compound, symmetry, case, method, remark, result, experimental value
YLa3O, Pm-3m, under 1.5 GPa, r2SCAN meta-GGA, -, volume per atom 27 A^3/atom, -
Ru5Ta, Cmmm, -, DFT (PBEsol), -, Debye temperature from elastic constants 455.5 K, -
Zn2Cu4Si2Se5S3, P1, -, DFT (PBEsol), -, "speed of sound (longitudinal, polycrystalline) 4.964 km/s; polycrystalline transverse sound velocity 2.566 km/s; Debye temperature from elastic constants 317.8 K", -
Ag2Rh3Sb, P-3m1, "biaxial ε∥ = +2.4%, (0001) plane", r2SCAN meta-GGA, -, unit cell dimension a 4.576 Å; c-axis lattice parameter 5.397 Å; calculated density 10.96 g/cc; ⟨dNN⟩ 2.693 Å; shortest Ag–neighbor distance in the first coordination shell 2.690 Å; largest Ag–ligand distance in the first coordination shell 3.295 Å, -
ZnPdSc, Cmcm, -, DFT-LDA, -, theoretical energy gap 0.0 eV, -
AuSn2, Pnnm, -, AM05, -, E_form -0.2 eV atom⁻¹, AuSn2 (Pbca): formation enthalpy = -10.14 kcal/mol (298.15 K)
PtAg, P4/mmm, (3+3) SL, r2SCAN meta-GGA, -, volume per atom 16 A^3/atom, -
TlIrBe4, F-43m, -, DFT-LDA, -, volume per atom 11 A^3/atom, -
WMoTa2C3, R3m, -, optB88-vdW, -, "near-Fermi-level density of states (DOS, window half-width ≈ 0.2 eV) 0.476 states/eV per atom", -
HfZrSi2O8, I-4m2, -, DFT (PBEsol), -, volume per atom 11 A^3/atom, -
AlLaSb2S6, R3m, -, rVV10, -, lowest Γ-point phonon frequency excluding acoustic modes (imaginary reported as negative) -62.79 cm^-1, -
Pb2CsRbAs2, C2/m, -, SevenNet-l3i5 (machine-learned potential), -, bulk elastic modulus 21 GPa, -
MoFe2Ni, P4/mmm, at 2.5 GPa, MACE-MPA-0 (machine-learned potential), without LO-TO splitting, top zone-centre optical mode 246 cm^-1, -
Hg4CdSe3Te2, Imm2, "biaxial ε∥ = +1.6%, (001) plane", DFT (PBEsol), -, energy difference ΔE with respect to the unstrained lattice 1.786 meV atom⁻¹; avg. in-plane stress (+ = tension) 0.585 GPa, -
CuNa5O2Te, P4/mmm, -, QSGW, -, "theoretical direct gap Eg,dir 4.270 eV", -
CuPdEu2P2, P-6m2, -, r2SCAN meta-GGA, -, "near-Fermi-level density of states (DOS, window half-width ≈ 0.2 eV) 2.021 states/eV per atom; degree of spin polarisation around EF 94.73 %; G_VRH 48.08 GPa; Young's modulus (Voigt–Reuss–Hill average) 121.2 GPa; elastic modulus C11 176.8 GPa; elastic modulus C12 68.12 GPa", -